Q: What does r²SCAN give for NaLi2Cu2P2 [P63mc]?
A: The ratio of the second-greatest to the greatest of the three principal plasma energies is 1 and the redness a* less yellowness b* is -5.

Q: What does r2SCAN+rVV10 give for KCuTiTe$_{3}$ [Cmcm, no. 63] (wavelength: 633, thickness: 10) (remark: only rough, in a semimetal)?
A: The ratio of the second-greatest to the greatest of the three principal plasma energies is 0.75.

Task: estimate the r²SCAN result for Y$_{3}$Th$_{12}$P$_{16}$ [Im$\bar{3}$m, no. 229].
Answer: ratio of the second-greatest to the greatest of the three principal plasma energies 1

Task: estimate the r2SCAN+rVV10 result for AlB2-type BaGa$_{2}$.
Answer: ratio of the second-greatest to the greatest of the three principal plasma energies 1